Crystal & Symmetry & System & Method & Remark & Result \\
\hline
Au2InSn & P-6m2 & 3 + 3 superlattice & DFT-r2SCAN & - & density of states N(E) averaged over approximately E$_{F}$ ± 0.4 eV 0.340 states/eV per atom \\
Hf$_{2}$IrNi$_{2}$Sc$_{2}$Zn & R3m & (4,4) superlattice & DFT-r2SCAN & - & E$_{f}$ -0.60 eV per atom \\
BaZnO2 & R-3m & - & rSCAN & - & E$_{f}$ -2.07 eV per atom \\
NiZnGa & P42/mmc & - & DFT-HSE06 & - & density of states N(E) averaged over approximately E$_{F}$ ± 0.4 eV 0.271 states/eV per atom \\
intermetallic Sc$_{4}$RuCo & I422 & - & PET-OMat-S (machine-learned potential) & - & isotropic shear modulus μ (Hill approximation) 20.94 GPa; Hill Young's modulus E$_{H}$ 58.14 GPa; elastic modulus C$_{11}$ 125.7 GPa; elastic modulus C$_{12}$ 82.06 GPa; elastic modulus C$_{13}$ 52.25 GPa; elastic modulus C$_{33}$ 153.5 GPa \\
GeNi$_{2}$SiY & Pma2 & (2,2) superlattice & DFT-HSE06 & - & E$_{f}$ -0.82 eV per atom \\
Sr2FeCuO4 & C2/m & 2 + 2 superlattice & MACE-MPA-0 (machine-learned potential) & not the ground state; doubtful: it relaxed to a cell whose proportions differ from the given one's by over 8% & bulk elastic modulus 85 GPa \\
Hf$_{2}$S$_{7}$SnTeZr & Pm & (2,2) superlattice & r2SCAN+D3(BJ) & - & density ρ 5.314 g/cm3; average nearest-neighbor distance ⟨d$_{NN}$⟩ 2.562 Å; cell length a 6.433 Å; lattice parameter b 3.658 Å; lattice parameter c 24.41 Å; conventional-cell β 90.20 ° \\
Co$_{2}$GeMn$_{2}$Si & P$\bar{3}$m1 & (2,2) superlattice & DFT (LDA) & - & E$_{f}$ -0.32 eV per atom \\
intermetallic CoNiCuSn & Pm & (2,2) superlattice & DFT-r2SCAN & - & magnetic moment 0.34 Bohr magnetons per atom \\
SSeTi & Imma & (1,1) superlattice & HLE17 & - & calculated electronic band gap 0.00 eV \\
barium ruthenium niobium oxide (Ba$_{2}$RuNbO$_{6}$) & Fm$\bar{3}$m & - & DFT-r2SCAN & - & magnetic moment 0.10 Bohr magnetons per atom \\
zirconium ruthenium germanide (ZrRu$_{2}$Ge$_{2}$) & I4/mmm & - & vdW-DF & - & calculated electronic band gap 0.00 eV \\
tin antimonide (SnSb) & Pmma & (1,1) superlattice & DFT-r2SCAN & - & density of states N(E) averaged over approximately E$_{F}$ ± 0.4 eV 0.443 states/eV per atom \\
Ba$_{2}$BiOSbSr$_{2}$ & Cm & (2,2) superlattice & DFT-HSE06 & - & calculated electronic band gap 1.38 eV \\
intermetallic MoNi$_{3}$ & P4/mmm & - & LDA (VWN) & doubtful & largest local magnetic moment (spin contribution) 0.000 Bohr magnetons \\
LN-type O$_{3}$SnZn & - & - & DFT-HSE06 & - & volume 11.3 Å3/atom \\
CIn$_{2}$NSc$_{6}$ & P4/mmm & (1,1) superlattice & mBEEF & doubtful: it includes the strain energy of another functional's geometry & E$_{f}$ -1.01 eV per atom \\
lithium tungsten sulfide (Li$_{2}$WS$_{3}$) & R$\bar{3}$c & - & OFR2 & - & calculated electronic band gap 0.00 eV \\
magnesium zinc carbide (MgZnC) & P4/mmm & (4,4) superlattice & DFT-r2SCAN & - & median optical transition energy E$_{med}$ 4.626 eV \\
Ca2Pb4Te3Se3 & Pmmn & 2 + 2 superlattice & DFT-r2SCAN & doubtful & average electron effective mass 0.23 m0 \\
intermetallic Nb$_{4}$Cr$_{2}$IrRh & P4/mmm & (1,1) superlattice & BLYP & - & density of states N(E) averaged over approximately E$_{F}$ ± 0.4 eV 0.790 states/eV per atom \\
W2IrPt5 & Amm2 & - & DFT-r2SCAN & - & volume 15.2 Å3/atom \\
BrClH$_{2}$O$_{2}$PbSr & P3m1 & (2,2) superlattice & MACE-MPA-0 (machine-learned potential) & - & volume 20.3 Å3/atom \\